DFT results

BeLa3PS4 (P-43m), +3.6% biaxial strain in the (111) plane by DFT (PBEsol) => E_strained − E_unstrained 22.93 meV atom⁻¹, mean biaxial stress (tension positive) 4.016 GPa
HfNbS4, atomically thin sheet, biaxial in-plane strain ε = -1% by PET-OMAD-S (machine-learned potential) => E_strained − E_unstrained 1.996 meV atom⁻¹, average in-plane stress σ_2D (+ tensile, − compressive) -0.944 N/m
HfSnO4 (Cmmm, no. 65), +1.5% shear, axes [010] and [001] by DFT (PBE) => E_strained − E_unstrained 0.798 meV atom⁻¹, shear stress component 1.340 GPa
SiGe (Pmm2), +2.4% biaxial strain in the (001) plane by vdW-DF => E_strained − E_unstrained 10.29 meV atom⁻¹, mean biaxial stress (tension positive) 2.842 GPa
CdZnSSe (Pmc21), +1.2% uniaxial strain along [010] by MACE-MPA-0 (machine-learned potential) => E_strained − E_unstrained 0.615 meV atom⁻¹, uniaxial stress σ (positive in tension) 0.663 GPa
PbPdO2 (Imma), -0.75% uniaxial strain along [001] by DFT (PBE) => E_strained − E_unstrained 0.141 meV atom⁻¹, uniaxial stress σ (positive in tension) -0.300 GPa
BeZnSeTe (P3m1, no. 156), +1.5% equibiaxial strain in (0001) by MACE-MPA-0 (machine-learned potential) => E_strained − E_unstrained 3.781 meV atom⁻¹, mean biaxial stress (tension positive) 1.710 GPa
Cd2SSe (R3m, no. 160), +1.5% equibiaxial strain in (0001) by SevenNet-l3i5 (machine-learned potential) => E_strained − E_unstrained 3.137 meV atom⁻¹, mean biaxial stress (tension positive) 1.187 GPa
tetragonal Ba122, -1% equibiaxial strain in (001) by PET-MAD-S 1.6 (machine-learned potential) => E_strained − E_unstrained 1.641 meV atom⁻¹, mean biaxial stress (tension positive) -1.314 GPa
WMo (Cmmm), +1.5% biaxial strain in the (010) plane by DFT (PBE) (remark: doubtful) => E_strained − E_unstrained 9.018 meV atom⁻¹
NiCuAl2 (P2/m, no. 10), +0.5% equibiaxial strain in (001) by PET-OMat-S (machine-learned potential) => E_strained − E_unstrained 0.517 meV atom⁻¹, mean biaxial stress (tension positive) 1.254 GPa
monoclinic HfO2 (P21/c), +3% biaxial strain in the (100) plane, other dimensions held by PET-OMat-S (machine-learned potential) => E_strained − E_unstrained 29.19 meV atom⁻¹, mean biaxial stress (tension positive) 11.48 GPa